{"compound": "antipolar orthorhombic (Pbca) Hf0.5Zr0.5O2 with Zn on 3.12% of the cation sites and compensating vacancies on 1.56% of the O sites", "system": "stress-free, one quasi-random Zr16Hf15ZnO63 cell", "method": "r2SCAN+rVV10", "effective number of nearest neighbors of Zn": 5.9, "mean bond length around Zn [angstrom]": 2.142, "effective number of nearest neighbors of Hf": 6.7, "mean bond length around Hf [angstrom]": 2.127, "effective number of nearest neighbors of Zr": 6.8, "mean bond length around Zr [angstrom]": 2.148}
{"compound": "t-phase ZrO₂ (P42/nmc) with 3.12% Zn (cation-site basis) and 1.56% compensating O vacancies (O-site basis)", "system": "epitaxially strained to the (111) plane of the polar phase at +2% biaxial strain, in its own lowest-energy orientation, single Zr₃₁ZnO₆₃ SQS", "method": "r2SCAN+rVV10", "remark": "the tetragonal cell is distorted, and is tetragonal only on average", "effective number of nearest neighbors of Zn": 3.9, "mean bond length around Zn [angstrom]": 1.982, "effective number of nearest neighbors of Zr": 6.4, "mean bond length around Zr [angstrom]": 2.143, "effective number of nearest neighbors of O": 3.2, "mean bond length around O [angstrom]": 2.140}
{"compound": "hexagonal wurtzite Zn₀.₆₇Mg₀.₃₃O with 2.08% oxygen deficiency in the form of uncompensated vacancies", "system": "fully relaxed, single Zn₃₂Mg₁₆O₄₇ SQS", "method": "r2SCAN+rVV10", "effective number of nearest neighbors of Zn": 3.9, "mean bond length around Zn [angstrom]": 1.972, "effective number of nearest neighbors of Mg": 4.0, "mean bond length around Mg [angstrom]": 1.959, "effective number of nearest neighbors of O": 4.0, "mean bond length around O [angstrom]": 1.967}
{"compound": "wurtzite ZnO", "system": "(0001) film at +2% biaxial strain", "method": "r2SCAN+rVV10", "effective number of nearest neighbors of Zn": 4.0, "mean bond length around Zn [angstrom]": 1.981, "effective number of nearest neighbors of O": 4.0, "mean bond length around O [angstrom]": 1.981}
{"compound": "rock salt ZnO with Li on 4.17% of the cation sites and Ga on 4.17% of the cation sites", "system": "stress-free, one quasi-random Zn44Li2Ga2O48 cell", "method": "r2SCAN+rVV10", "effective number of nearest neighbors of Zn": 5.9, "mean bond length around Zn [angstrom]": 2.122, "effective number of nearest neighbors of Ga": 6.0, "mean bond length around Ga [angstrom]": 2.011, "effective number of nearest neighbors of Li": 5.9, "mean bond length around Li [angstrom]": 2.170}
{"compound": "rocksalt-structured ZnO with 4.17% of its cation sites taken by Li and 4.17% by In", "system": "fully relaxed, single Zn₄₄Li₂In₂O₄₈ SQS", "method": "r2SCAN+rVV10", "effective number of nearest neighbors of Zn": 5.9, "mean bond length around Zn [angstrom]": 2.127, "effective number of nearest neighbors of In": 6.0, "mean bond length around In [angstrom]": 2.155, "effective number of nearest neighbors of Li": 5.8, "mean bond length around Li [angstrom]": 2.178}
{"compound": "Zn:ZrO₂ in the antipolar Pbca phase, 3.12 cation% Zn, with compensating V_O on 1.56% of O sites", "system": "fully relaxed, single Zr₃₁ZnO₆₃ SQS", "method": "r2SCAN+rVV10", "effective number of nearest neighbors of Zn": 5.8, "mean bond length around Zn [angstrom]": 2.144, "effective number of nearest neighbors of Zr": 6.8, "mean bond length around Zr [angstrom]": 2.146, "effective number of nearest neighbors of O": 3.4, "mean bond length around O [angstrom]": 2.144}
{"compound": "wurtzite ZnO co-doped with Li (25% of cation sites) and Ga (25% of cation sites)", "system": "fully relaxed, single Zn₂₄Li₁₂Ga₁₂O₄₈ SQS", "method": "r2SCAN+rVV10", "effective number of nearest neighbors of Zn": 3.8, "mean bond length around Zn [angstrom]": 1.956, "effective number of nearest neighbors of Li": 3.8, "mean bond length around Li [angstrom]": 1.942, "effective number of nearest neighbors of Ga": 3.8, "mean bond length around Ga [angstrom]": 1.853}